β-Si$_{3}$N$_{4}$(0001) passivated by 6.0 NH$_{2}$ and 6.0 NH per nm², etch step (*N)2SiF2 + FNO(g) → (*N)SiF3 + *N(NO) (FNO breaking the Si-N back bond; once the site has reacted with 1 HF; the site also has a dative bond to *NH2), A = 1.50 nm² per surface cell by rev-vdW-DF2//r2SCAN+rVV10 (remark: not checked against measurements) → adsorption energy of the unreacted molecule (negative = exothermic) -0.41 eV, ΔE from the separated reactants to the product -0.53 eV
NH$_{3}$ on hydroxyl-covered α-Al$_{2}$O$_{3}$ (0001) with μ1-OH and bridging OH densities of 5.1 and 5.1 nm⁻², respectively, coverage 0.73 × 10¹⁴ cm⁻², molecular state by rev-vdW-DF2//r2SCAN+rVV10 (remark: not checked against measurements; at best metastable, as a reacted form is lower in r2SCAN+rVV10; a bond of the surface opens) → adsorption energy (negative if bound) -1.08 eV
amorphous In-Ga-Zn oxide (In:Ga:Zn = 2:1:1), O atom (of a hydroxyl; neighbours Zn at 2.04 Å (which has 4 O), In at 2.14 Å (6 O), Ga at 2.18 Å (5 O); H at 1.022 Å; 1.02 Å from the defect) at interstitial H (charge +1; as a hydroxyl; nearest metals Zn at 2.4 Å, Ga at 2.5 Å, In at 2.6 Å, In at 2.7 Å and In at 2.7 Å), 1 eV broadening, energy scale calibrated to ZnO's measured peak by LAK with a full core hole on r2SCAN geometries (remark: such values missed their lab check; a learned potential made the glass) → O K-edge absorption threshold (taken at a cross-section of 0.25 Mb) 533.28 eV, O K-edge XAS intensity-weighted average energy (IWAE, 528–548 eV) 539.54 eV, O K-edge XAS peak position (1st of 2 peaks) 535.8 eV, O K-edge XAS peak position (peak 2 of 2) 540.4 eV
one added water molecule (whole or as two hydroxyls) in amorphous In-Ga-Zn oxide (In:Ga:Zn = 1:4:1), at a site beside a void where it rests at charge 0 as two hydroxyls, with O bonded to Ga at 1.84 Å, Zn at 2.09 Å, and O bonded to In at 2.21 Å, In at 2.26 Å, In at 2.44 Å by HISS (remark: a learned potential made the glass; not checked against measurements, and a related check on crystals missed; one site in one model) → E$_{2OH}$ − E$_{molecule}$ -1.10 eV
diamond-cubic Ge [Fd-3m], interstitial O next to interstitial O, at the measured lattice, charge 0, atom: Ge with 2 O at 1.79 Å and 2 Ge at 2.40 Å, 1.8 Å from the defect by r2SCAN → net Bader charge on Ge in the ground state 1.06 e, change in Ge Bader charge relative to the perfect crystal 1.06 e
amorphous InGaZnO4 (cooled at 270 K/ps), O atom (bonded to 3 In; 2.69 Å from the defect) at an O vacancy holding two H (charge 0; as two H on metals; the missing O was bonded to 2 In and 1 Ga; nearest metals Ga at 1.8 Å, In at 2.3 Å, Zn at 2.8 Å, In at 2.9 Å and Zn at 3.5 Å) by r2SCAN (remark: such values missed their lab check; a learned potential made the glass; includes a lasting rearrangement of the glass) → oxygen-17 quadrupolar coupling C_Q 5.65 MHz, asymmetry η$_{Q}$ of the quadrupole coupling tensor 0.35
periodic (110) heterostructure of alternating B1-phase MgO and BeO layers, 1 and 1 cation planes in turn, stress-free, space group P21, pseudocubic axes a ≤ b, single domain at 0 K and fixed strain by r2SCAN+rVV10 with PBEsol's Born charges and ε∞ (remark: not checked against measurements; the rock-salt cell is probably only metastable; r2SCAN+rVV10 misses the rise in permittivity seen in real (Be,Mg)O films) → relative permittivity perpendicular to the layers, evaluated between ±1 MV/cm 7.66, polarization induced by 1 MV/cm (normal to the layers, in the stiffer sense) 0.59 μC/cm², energy density stored at 1 MV/cm (normal to the layers, in the stiffer sense) 0.29 J/cm³, polarization induced by 1 MV/cm (normal to the layers, in the softer sense) 0.59 μC/cm², energy density stored at 1 MV/cm (normal to the layers, in the softer sense) 0.30 J/cm³
one W atom on free-standing monolayer 1T-TiS2 with two S vacancies, one in each face and as close as they can be by RPBE on r2SCAN+rVV10 geometries (remark: the same calculation in r2SCAN+rVV10 missed its lab check; the empty opening is metastable) → transition-state energy relative to the isolated atom, for passage through the sheet -3.53 eV, transition-state energy for passing through the sheet, relative to an adatom on the pristine sheet 1.52 eV